r2SCAN+rVV10//rev-vdW-DF2 gives the reaction Rh(C2H4)2(Cp)* → Rh(C2H4)2* + (Cp)* on Rh(111) precovered with 7.6 CO per nm² (1.57 nm² cell) (remark: the same calculation in rev-vdW-DF2 missed its lab check on clean surfaces' barriers; the clean surface's value is doubtful; DFT didn't follow the whole path; the slab's lower magnetic state isn't used) a change in transition-state energy from the clean surface, with both energies relative to the gas of -0.80 eV. optB88-vdW//rev-vdW-DF2 gives H2O2* dissociation to OOH* and H* on Ir(111) with 1.9 preadsorbed methylcyclopentadienyl groups per nm² (1.61 nm² cell) (remark: the same calculation in rev-vdW-DF2 missed its lab check on clean surfaces' barriers; the clean surface's cell may differ in width) a change in transition-state energy from the clean surface, with both energies relative to the gas of -0.22 eV.